| Formula | Space group | System | measured | Theory | Result |
|---|---|---|---|---|---|
| orthorhombic BaPb2 | Pnma | - | - | r2SCAN | lattice constant a 9.990 Å; lattice parameter b 7.471 Å; c-axis lattice parameter 12.46 Å; ρ_calc 7.882 g cm⁻³; mean distance to the closest neighbouring atom 3.282 Å; average nearest-neighbor distance around Ba (CN = 9) 3.755 Å |
| trigonal SrLaPd2As2 | P-3m1 | - | - | r2SCAN | lattice constant a 4.347 Å; c-axis lattice parameter 8.468 Å |
| Heusler HfNi2Al | Fm-3m | - | a = 6.081 Å (Cu2MnAl type) | PBEsol | lattice constant a 6.023 Å; ρ_calc 9.817 g cm⁻³; mean distance to the closest neighbouring atom 2.608 Å; shortest interatomic contact 2.608 Å |
| monoclinic Hg2Zn3Se5 | Cm | - | - | r2SCAN | lattice constant a 13.77 Å; lattice parameter b 4.127 Å; c-axis lattice parameter 10.17 Å |
| trigonal TaMoAs2 | P-3m1 | titanium dopant on a molybdenum site, on 1 of 9 sublattice sites | - | r2SCAN | lattice constant a 3.366 Å; c-axis lattice parameter 6.832 Å; mean dopant–neighbour distance over the 6 closest atoms 2.556 Å; ΔV_atom/V_atom 0.232 % |
| tetragonal CsSrBi | P4/nmm | potassium dopant on a strontium site, on 1 of 8 sublattice sites | - | r2SCAN | lattice constant a 5.783 Å; c-axis lattice parameter 9.121 Å; mean dopant–neighbour distance over the 4 closest atoms 3.535 Å; ΔV_atom/V_atom 0.453 % |
| GaS2 | P-1 | Al substituting for Ga, 1 in 12 | - | r2SCAN+D3(BJ) | lattice constant a 3.677 Å; lattice parameter b 5.037 Å; c-axis lattice parameter 7.474 Å; mean dopant–neighbour distance over the 4 closest atoms 2.279 Å; ΔV_atom/V_atom 0.028 % |
| monoclinic Ga6PAs4Sb | Cm | - | - | r2SCAN | lattice constant a 14.99 Å; lattice parameter b 4.023 Å; c-axis lattice parameter 9.629 Å |
| rhombohedral CdSn2As2 | R-3m | magnesium dopant on a cadmium site, doped with 25% magnesium | - | r2SCAN | lattice constant a 4.059 Å; mean dopant–neighbour distance over the 6 closest atoms 2.865 Å; ΔV_atom/V_atom -0.570 % |
| orthorhombic Cu2InAlO4 | Imm2 | germanium dopant on an indium site, on 1 of 4 sublattice sites | - | r2SCAN | lattice constant a 3.031 Å; lattice parameter b 22.84 Å; c-axis lattice parameter 5.352 Å; mean dopant–neighbour distance over the 6 closest atoms 2.058 Å; ΔV_atom/V_atom -1.549 % |
| tetragonal Ta3Mo5 | I4mm | - | - | r2SCAN | lattice constant a 4.520 Å; c-axis lattice parameter 12.86 Å |
| monoclinic Cd4GeSiO8 | P2/m | - | - | r2SCAN | lattice constant a 5.489 Å; lattice parameter b 2.976 Å; c-axis lattice parameter 9.638 Å |